Computed values

Q: What does PET-OMat-S (machine-learned potential) give for the (11-20) surface of NbVC in P3m1 (6.1 Å film)?
A: The surface energy is 2.94 J/m2.

Task: estimate the LDA result for the (001) Sn4Pt surface in Ccce (9.6-Å-thick slab).
Answer: surface energy 0.88 J/m2

Q: What does PET-MAD-S 1.6 (machine-learned potential) give for the (010) surface of orthorhombic Cu2GeSe3 in Imm2 (11.9 Å film)?
A: The surface energy is 0.31 J/m2.

Task: estimate the PET-OMat-S (machine-learned potential) result for the (110) ordered In0.5Ga0.5 surface in Pm-3m (10.0-Å-thick slab).
Answer: surface energy 0.30 J/m2

Task: estimate the PBE result for the (100) surface of IrO2 in P42/mnm (9.1 Å film).
Answer: surface energy 1.91 J/m2

Task: estimate the PET-OMat-S (machine-learned potential) result for the (100) surface of BaCdSbF in P4/nmm (4.6 Å film).
Answer: surface energy 0.40 J/m2

Q: What does SevenNet-0 (machine-learned potential) give for the (11-20) ordered CuIn0.5Al0.5O2 surface in P-3m1 (4.6-Å-thick slab)?
A: The surface energy is 0.77 J/m2.

Task: estimate the WC result for the (100) monoclinic TiO surface (16.7-Å-thick slab) (remark: doubtful: it includes the strain energy of another functional's geometry).
Answer: surface energy 2.41 J/m2

Task: estimate the r²SCAN result for the (110) V2CaO6 surface in C2/m (6.9-Å-thick slab) (remark: doubtful: it includes the strain energy of another functional's geometry).
Answer: surface energy 0.51 J/m2

Q: What does PBE+U give for the (001) rutile VO2 surface (4.3-Å-thick slab) (remark: doubtful: it includes the strain energy of another functional's geometry)?
A: The surface energy is 1.47 J/m2.

Q: What does PBE give for the (100) orthorhombic NiGe surface (5.3-Å-thick slab) (remark: doubtful: it includes the strain energy of another functional's geometry)?
A: The surface energy is 1.53 J/m2.

Q: What does SevenNet-l3i5 (machine-learned potential) give for the (001) NbYO4 surface in P2/c (5.3-Å-thick slab)?
A: The surface energy is 0.74 J/m2.

Q: What does r²SCAN give for the (0001) Re surface in P6_3/mmc (6.7-Å-thick slab) (remark: doubtful: it includes the strain energy of another functional's geometry)?
A: The surface energy is 3.05 J/m2.

Q: What does PBEsol+D3(BJ) give for the (11-20) surface plane of α-alane (AlH3) (4.5-Å-thick slab) (remark: doubtful: it includes the strain energy of another functional's geometry)?
A: The surface energy is 0.83 J/m2.

Q: What does rigid-ion Morse (force field) give for the (11-20) surface of MgZnO2 in P3m1 (6.5 Å film)?
A: The surface energy is 1.27 J/m2.

Task: estimate the PBE result for the (100) ordered Mg0.6Zn0.4O surface in C2/m (4.4-Å-thick slab).
Answer: surface energy 2.33 J/m2